At the DFT (r2SCAN) level, a random mixed crystal of Gd1.25La0.75Sn2O7 (Fd-3m, cubic) shows an average magnitude of the local Gd spin moment (atomic spheres) of 6.85 μB.
According to r2SCAN+rVV10, a random mixed crystal of Pb0.933Rh0.067Se (Fm-3m, cubic) has an average magnitude of the local Rh spin moment (atomic spheres) of 0.67 μB.
According to DFT (r2SCAN), a random alloy of Mg1.238Mn0.762Si (Fm-3m) has an average magnitude of the local Mn spin moment (atomic spheres) of 4.00 μB.
At the r2SCAN+U level, a random mixed crystal of GdV0.625Ga0.375O3 (Pnma, orthorhombic) shows an average magnitude of the local Gd spin moment (atomic spheres) of 6.85 μB and an average magnitude of the local V spin moment (atomic spheres) of 1.50 μB.
According to DFT (r2SCAN), a random alloy of Mg0.5Cu0.5WO4 (P2/c) has an average magnitude of the local Cu spin moment (atomic spheres) of 0.70 μB.
According to DFT (r2SCAN), a random alloy of Co2Fe0.25Ta0.75Ga (Fm-3m) has an average magnitude of the local Co spin moment (atomic spheres) of 1.16 μB, an average magnitude of the local Ta spin moment (atomic spheres) of 0.11 μB and an average magnitude of the local Fe spin moment (atomic spheres) of 3.09 μB.
According to DFT (r2SCAN), a random alloy of CoAl0.233Ga0.767 (Pm-3m) has an average magnitude of the local Co spin moment (atomic spheres) of 0.68 μB.
At the r2SCAN+U level, a random mixed crystal of V0.25Mn0.75O2 (P4_2/mnm, tetragonal) shows an average magnitude of the local Mn spin moment (atomic spheres) of 2.55 μB and an average magnitude of the local V spin moment (atomic spheres) of 0.78 μB.
At the DFT (r2SCAN) level, a random alloy of CuW0.25Mo0.75O4 (P-1) shows an average magnitude of the local Cu spin moment (atomic spheres) of 0.66 μB.
According to r2SCAN+U, a random mixed crystal of Ni0.875Cu0.125WO4 (P2/c, monoclinic) has an average magnitude of the local Ni spin moment (atomic spheres) of 1.70 μB and an average magnitude of the local Cu spin moment (atomic spheres) of 0.71 μB.
According to DFT (r2SCAN), a random mixed crystal of Ga0.875Mo0.125P (F-43m, cubic) has an average magnitude of the local Mo spin moment (atomic spheres) of 0.90 μB.
At the r2SCAN+U level, a random alloy of SrMo0.75Ru0.25O3 (P4/mmm) shows an average magnitude of the local Mo spin moment (atomic spheres) of 1.01 μB and an average magnitude of the local Ru spin moment (atomic spheres) of 0.96 μB.